As₄OSe₄Te [No. 8]; MACE-MPA-0+D3(BJ) (machine-learned potential); formation energy: -0.2 eV atom⁻¹
PtCu3Sn4 [P2/m]; r2SCAN+SOC (remark: doubtful: it includes the strain energy of another functional's geometry); formation energy: -0.1 eV atom⁻¹